compound	case	functional	remark	result
low-cristobalite SiO<sub>2</sub>(101) (single-silanol coverage: 4.9 nm⁻²)	band of the rock of CH3 bonded to O (2 modes per cell) at the reacting site after the step O-HfCl3* + MeOH → O-HfCl2(OMe)* + HCl (earlier: HfCl4 binds at O-H and loses Cl as HCl), computational cell 1.6 nm² in area	PBEsol	not checked against measurements; the product may have lower forms; rough, from few k-points	in-plane IR intensity per cell (x + y) 120 km/mol
Mo(110) with no preadsorbed species	band of the C-H stretch of CH bonded to two C and O (one mode per cell) at the reacting site after the step AlMe2(OiPr) → AlMe(OiPr)* + Me*, computational cell 1.1 nm² in area	r²SCAN+rVV10	not checked against measurements; the product may have lower forms	IR intensity per cell from the dynamic dipole normal to the surface 21 km/mol